Simulation summary

We ran HSE on Fr2HgO2 (R-3m) and found that its computed energy band gap is 3.1 eV.
When LiLa3Rh8 (R3m) is calculated with r²SCAN, the computed energy band gap is 0.0 eV.
We ran r²SCAN on Ti5MoC2N4 (P-3m1) and found that its computed energy band gap is 0.0 eV.
When Mg2(BO3)(OH) (Pna21) is calculated with HSE, the computed energy band gap is 7.2 eV.
We ran HSE06+D3 on PdTe6O13 (P-1) (spin-unpolarized) and found that its computed energy band gap is 2.3 eV.
When Y2Cu5Bi (Imm2) is calculated with r²SCAN, the computed energy band gap is 0.0 eV.
When SrTa2S6 (P21/c) (spin-unpolarized) is calculated with r²SCAN, the computed energy band gap is 1.0 eV.
We ran r2SCAN+rVV10 on CuPtS2 (P-3m1) (no spin) and found that its computed energy band gap is 0.0 eV.
We ran r²SCAN on Sb2TeO8 (P-1) (spin-unpolarized) and found that its computed energy band gap is 1.8 eV.
We ran r²SCAN on Ru3Ge2 (R-3m) and found that its computed energy band gap is 0.0 eV.
In experiments on ZnAl2S4 (layered hexagonal), the band gap is 4.36 eV. We ran r2SCANh on ZnAl2S4 (P21) and found that its computed energy band gap is 4.3 eV.
We ran r²SCAN on SrO2 (C2/c) and found that its computed energy band gap is 3.6 eV.
We ran HSE on Cs2SrCdI6 (P-3m1) and found that its computed energy band gap is 3.2 eV.
We ran HSE on Mg6CoFe16CrO31N (P1) and found that its computed energy band gap is 2.1 eV.
When ScSnO2 (R-3m) is calculated with r²SCAN, the computed energy band gap is 0.0 eV.
We ran HSE on Cs2KAs (F-43m) and found that its computed energy band gap is 1.4 eV.
When NaLi2Ti3H3F18 (P1) (start: HSE06) is calculated with GW (G0W0 from HSE06), the computed energy band gap is 9.7 eV.
We ran r²SCAN on Zn17Sc22O24 (P-3) (no spin) and found that its computed energy band gap is 0.0 eV.
We ran r²SCAN on Th3Mn9Fe2B4 (P6/mmm) and found that its computed energy band gap is 0.0 eV.
We ran r²SCAN on SrCu3SbO5 (C2/c) and found that its computed energy band gap is 0.1 eV.
We ran HSE on Li2FeP4O12 (Pc) and found that its computed energy band gap is 4.6 eV.
We ran r²SCAN on Ti7Ru6Os3Sb4 (R3m) (remark: without spin-orbit coupling) and found that its computed energy band gap is 0.0 eV.
We ran r2SCAN+rVV10 on ScAlSe3 (Cmc21) (spin-unpolarized) and found that its computed energy band gap is 1.8 eV.
We ran r2SCAN+rVV10 on Fr2KSb (P63/mmc) and found that its computed energy band gap is 0.3 eV.